First-principles data

| formula | space group | system | functional | remark | absolute Seebeck coefficient S(T = 300 K) at doping level N = 1e+18 cm⁻³ [μV K⁻¹] | absolute Seebeck coefficient S(T = 300 K) at doping level N = 1e+19 cm⁻³ [μV K⁻¹] | absolute Seebeck coefficient S(T = 300 K) at doping level N = 1e+20 cm⁻³ [μV K⁻¹] | absolute Seebeck coefficient S(T = 300 K) at doping level N = 1e+21 cm⁻³ [μV K⁻¹] |
|---|---|---|---|---|---|---|---|---|
| ordered Cs0.5K0.5ClO4 | R-3m | holes | HSE06+SOC | The holes are so heavy that they may hop rather than move in bands, which the calculation assumes | 838 | 640 | 442 | 245 |